First-principles data

[r2SCAN meta-GGA] InGa₃PBi₃ (R3m): density of states within about 0.4 eV of the Fermi level = 0.111 states/eV per atom
[GGA-PBEsol] ZnSnO3 (C2/m): calculated band gap = 0.80 eV; vs expt.: ZnSnO3 (phase not stated): band gap = 3.5 eV (1e+20 carriers per cm³)
[r2SCAN+rVV10] Al2CO (P-6m2), (11-20) surface, 5.2 Å film: electron affinity = 2.87 eV
[WC] PtAuSn₈ (C222), (100)-oriented surface, t_film = 6.4 Å (remark: doubtful: the cells may differ in a second way, such as a distortion that only some of them made, so their differences needn't come from the stated change): density of states within about 0.2 eV of the Fermi level = 0.339 states/eV per atom
[GGA-PBE] ordered KCl₀.₆Br₀.₄ (Immm), (100)-oriented surface, t_film = 9.0 Å: electron affinity = 0.94 eV
[GGA-PBE] zinc-blende gallium nitride (F4̄3m), (110)-oriented surface, t_film = 14.6 Å: ionization energy = 5.79 eV; vs expt.: GaN (P63mc): ionisation energy = 7.5 eV (p-type; sum of electron affinity and band gap)
[HSE06+D3(BJ)] delta-gallium selenide (P6₃mc), 2D sheet, 2 monolayers: electron affinity = 3.60 eV; vs expt.: GaSe (phase not stated): electron affinity = 3.35 eV
[PW91] MgAl₂, film, in (112̄0) orientation,, approximately 7 Å thick, {110} in cubic notation, with indium replacing the outermost aluminum: calculated band gap = 0.00 eV
[GGA-PBE] Ti₃CN₂ (P3̄m1), neutral vacant carbon site, calculated in a cell of 24 atoms: density of states within about 0.4 eV of the Fermi level = 0.393 states/eV per atom
[HSE06@PBE] In₂AlP₂As (P3m1): calculated band gap = 1.13 eV
[GGA-PBEsol] InAl2P2As (P3m1), (11-20) surface, 4.0 Å film: ionization energy = 5.72 eV
[GGA-PBEsol] PbSnSSe (R3m): lattice constant a = 4.188 Å, lattice constant c = 20.52 Å, density = 6.983 g/cm³, mean distance to the nearest neighbour = 2.925 Å, shortest distance between two atoms = 2.887 Å
[DFT-LDA] SnGe3 (R3m), (11-20) surface, 4.2 Å film, hydrogen-capped: electron affinity = 3.35 eV
[PET-OMat-S (machine-learned potential)] La₂AgCuSi₂ (P6̄m2), cadmium atom occupying a silver lattice site, site fraction 1/4: substitution energy = 0.19 eV
[GGA-PBEsol] wurtzite MgO (P63mc), Al substituting for Mg, 1 in 18: lattice constant a = 3.290 Å, lattice constant c = 5.076 Å, mean distance from the doped site to its 4 nearest neighbours = 1.812 Å, change in volume per atom = 0.561 %
[DFT-LDA] Ga₂NP (R3m), (112̄0)-oriented surface, t_film = 3.5 Å (remark: doubtful: it includes the strain energy of another functional's geometry): surface energy = 0.56 J/m2
[GGA-PBEsol] Hf₄AuAgAl₆ (C2/m), neutral vacant aluminum site (next to 2 Ag and 4 Al), calculated in a cell of 36 atoms: density of states within about 0.4 eV of the Fermi level = 0.745 states/eV per atom
[GGA-PBEsol] HfTa₂C₃ (I4/mmm), (001)-oriented surface, t_film = 6.7 Å: work function = 3.55 eV
[r2SCAN meta-GGA] ordered Cd₀.₅Hg₀.₅Te (P3m1), (112̄0)-oriented surface, t_film = 9.2 Å: ionization energy = 5.45 eV
[GGA-PBEsol] In2Al3As5 (Imm2), (100) surface, 4.1 Å film: electron affinity = 3.70 eV
[GGA-PBEsol] TaW₆ (Fmmm), (010)-oriented surface, t_film = 9.0 Å: work function = 4.89 eV
[GGA-PBE] ScIn₂GaO₆ (P6̄m2), (112̄0)-oriented surface, t_film = 6.9 Å: ionization energy = 5.72 eV
[GGA-PBE] FeCoNi (Imm2), (100)-oriented surface, t_film = 4.9 Å: net magnetic moment = 1.79 μB/atom
[GGA-PBEsol] Ba₄Zr₂SnPbO₁₂ (I4/mmm): volume = 14.8 Å³/atom